{"formula": "TmRuGa₃", "sg": "Pm-3m, cubic", "xc": "r2SCAN", "interband ε2 (3 eV)": 14, "interband ε2 (5 eV)": 11}
{"formula": "ScTiNiCu", "sg": "F-43m, cubic", "xc": "r2SCAN", "interband ε2 (0.5 eV)": 79, "interband ε2 (0.75 eV)": 39, "interband ε2 (1 eV)": 22, "interband ε2 (1.25 eV)": 17, "interband ε2 (1.5 eV)": 12, "interband ε2 (2 eV)": 9.2}
{"formula": "MoPd₄Pt₃", "sg": "Pmmn, orthorhombic", "xc": "r2SCAN", "interband ε2 (0.5 eV)": 124, "interband ε2 (0.75 eV)": 103, "interband ε2 (1 eV)": 82, "interband ε2 (1.25 eV)": 73, "interband ε2 (1.5 eV)": 71, "interband ε2 (2 eV)": 38}
{"formula": "MgPt₃", "sg": "I4/mmm, tetragonal", "xc": "r2SCAN", "interband ε2 (0.5 eV)": 65, "interband ε2 (0.75 eV)": 81, "interband ε2 (1 eV)": 54, "interband ε2 (1.25 eV)": 46, "interband ε2 (1.5 eV)": 36, "interband ε2 (2 eV)": 28}
{"formula": "Zr₂As", "sg": "I4/mmm, tetragonal", "xc": "r2SCAN", "interband ε2 (0.5 eV)": 72, "interband ε2 (0.75 eV)": 39, "interband ε2 (1 eV)": 35, "interband ε2 (1.25 eV)": 29, "interband ε2 (1.5 eV)": 27, "interband ε2 (2 eV)": 19}
{"formula": "SrAg₅In", "sg": "I-4m2, tetragonal", "xc": "r2SCAN", "interband ε2 (0.5 eV)": 123, "interband ε2 (0.75 eV)": 57, "interband ε2 (1 eV)": 35, "interband ε2 (1.25 eV)": 38, "interband ε2 (1.5 eV)": 23, "interband ε2 (2 eV)": 8.3}
{"formula": "HfSn₂", "sg": "P6₂22, hexagonal", "xc": "r2SCAN", "interband ε2 (3 eV)": 16, "interband ε2 (5 eV)": 14}
{"formula": "SrYAu₂Ga₄", "sg": "Amm2, orthorhombic", "xc": "r2SCAN", "interband ε2 (3 eV)": 16, "interband ε2 (5 eV)": 6.2}
{"formula": "Mg₃Zn₁₃", "sg": "Amm2, orthorhombic", "xc": "r2SCAN", "interband ε2 (3 eV)": 6.9, "interband ε2 (5 eV)": 1.4}
{"formula": "LaRh₂Al₃", "sg": "P6/mmm, hexagonal", "xc": "r2SCAN", "interband ε2 (0.5 eV)": 100, "interband ε2 (0.75 eV)": 54, "interband ε2 (1 eV)": 30, "interband ε2 (1.25 eV)": 17, "interband ε2 (1.5 eV)": 12, "interband ε2 (2 eV)": 10}
{"formula": "PdPt₃Zn₄", "sg": "I4/mmm, tetragonal", "xc": "r2SCAN", "interband ε2 (0.5 eV)": 24, "interband ε2 (0.75 eV)": 17, "interband ε2 (1 eV)": 15, "interband ε2 (1.25 eV)": 13, "interband ε2 (1.5 eV)": 13, "interband ε2 (2 eV)": 13}
{"formula": "SrAl₃Si", "sg": "I4mm, tetragonal", "xc": "r2SCAN", "interband ε2 (0.5 eV)": 31, "interband ε2 (0.75 eV)": 21, "interband ε2 (1 eV)": 18, "interband ε2 (1.25 eV)": 19, "interband ε2 (1.5 eV)": 18, "interband ε2 (2 eV)": 25}
{"formula": "Pd₅Pt₂Cu", "sg": "I4/mmm, tetragonal", "xc": "r2SCAN", "interband ε2 (0.5 eV)": 139, "interband ε2 (0.75 eV)": 72, "interband ε2 (1 eV)": 50, "interband ε2 (1.25 eV)": 38, "interband ε2 (1.5 eV)": 30, "interband ε2 (2 eV)": 18}
{"formula": "Ni₄RhPt", "sg": "P4/mmm, tetragonal", "xc": "r2SCAN", "interband ε2 (0.5 eV)": 74, "interband ε2 (0.75 eV)": 46, "interband ε2 (1 eV)": 44, "interband ε2 (1.25 eV)": 42, "interband ε2 (1.5 eV)": 35, "interband ε2 (2 eV)": 21}
{"formula": "CaGa3Al4", "sg": "P4/mmm", "xc": "r2SCAN", "interband ε2 (0.5 eV)": 31, "interband ε2 (0.75 eV)": 21, "interband ε2 (1 eV)": 28, "interband ε2 (1.25 eV)": 32, "interband ε2 (1.5 eV)": 42, "interband ε2 (2 eV)": 29}
{"formula": "Y6Mg23Rh", "sg": "Fm-3m", "xc": "r2SCAN", "interband ε2 (3 eV)": 8.3, "interband ε2 (5 eV)": 2.7}
{"formula": "BaSr₂Au₆", "sg": "P6/mmm, hexagonal", "xc": "r2SCAN", "interband ε2 (0.5 eV)": 36, "interband ε2 (0.75 eV)": 14, "interband ε2 (1 eV)": 5.6, "interband ε2 (1.25 eV)": 4.6, "interband ε2 (1.5 eV)": 8.6, "interband ε2 (2 eV)": 12}
{"formula": "Mg₃Ru₂PdSn₃", "sg": "P-62m, hexagonal", "xc": "r2SCAN", "interband ε2 (0.5 eV)": 53, "interband ε2 (0.75 eV)": 65, "interband ε2 (1 eV)": 30, "interband ε2 (1.25 eV)": 18, "interband ε2 (1.5 eV)": 18, "interband ε2 (2 eV)": 14}
{"formula": "Sr₂Pt₄Zn₃Ge", "sg": "P-4m2, tetragonal", "xc": "r2SCAN", "interband ε2 (3 eV)": 9.3, "interband ε2 (5 eV)": 4.8}
{"formula": "Pd3Sn2P", "sg": "Cmc21", "xc": "r2SCAN", "interband ε2 (0.5 eV)": 79, "interband ε2 (0.75 eV)": 48, "interband ε2 (1 eV)": 40, "interband ε2 (1.25 eV)": 34, "interband ε2 (1.5 eV)": 29, "interband ε2 (2 eV)": 22}
{"formula": "Sr₅Zn₅Ga₂", "sg": "C2/m, monoclinic", "xc": "r2SCAN", "interband ε2 (3 eV)": 6.7, "interband ε2 (5 eV)": 3.2}
{"formula": "CaNiCu2", "sg": "R3m", "xc": "r2SCAN", "interband ε2 (3 eV)": 7.1, "interband ε2 (5 eV)": 3.6}
{"formula": "HfTiCu", "sg": "I4mm, tetragonal", "xc": "r2SCAN", "interband ε2 (3 eV)": 14, "interband ε2 (5 eV)": 9.9}
{"formula": "Hf2PtAl2", "sg": "P4/mbm", "xc": "r2SCAN", "interband ε2 (3 eV)": 14, "interband ε2 (5 eV)": 9.4}
{"formula": "La4MgGa3", "sg": "P4/mmm", "xc": "r2SCAN", "interband ε2 (3 eV)": 11, "interband ε2 (5 eV)": 6.0}
{"formula": "Sr₄Ti₃TaO₁₂", "sg": "Im-3m, cubic", "xc": "r2SCAN+U", "interband ε2 (3 eV)": 0.01, "interband ε2 (5 eV)": 4.2}
{"formula": "Y₆SbP₂Te₃", "sg": "C2/m, monoclinic", "xc": "r2SCAN+rVV10", "interband ε2 (0.5 eV)": 41, "interband ε2 (0.75 eV)": 19, "interband ε2 (1 eV)": 6.6, "interband ε2 (1.25 eV)": 4.2, "interband ε2 (1.5 eV)": 5.7, "interband ε2 (2 eV)": 6.6}
{"formula": "Sr₂Pd₂Pt₂P₃", "sg": "I-4m2, tetragonal", "xc": "r2SCAN", "interband ε2 (3 eV)": 9.9, "interband ε2 (5 eV)": 5.0}
{"formula": "ZrRhAl", "sg": "P-62m, hexagonal", "xc": "r2SCAN", "interband ε2 (3 eV)": 17, "interband ε2 (5 eV)": 9.1}
{"formula": "Zr₄C₂As", "sg": "Cmcm, orthorhombic", "xc": "r2SCAN", "interband ε2 (0.5 eV)": 34, "interband ε2 (0.75 eV)": 36, "interband ε2 (1 eV)": 36, "interband ε2 (1.25 eV)": 28, "interband ε2 (1.5 eV)": 21, "interband ε2 (2 eV)": 13}
{"formula": "Ti₃Mn₃GeSi₂", "sg": "P-62m, hexagonal", "xc": "r2SCAN", "interband ε2 (3 eV)": 15, "interband ε2 (5 eV)": 8.7}
{"formula": "AgZn₂", "sg": "Cmcm, orthorhombic", "xc": "r2SCAN", "interband ε2 (3 eV)": 16, "interband ε2 (5 eV)": 2.8}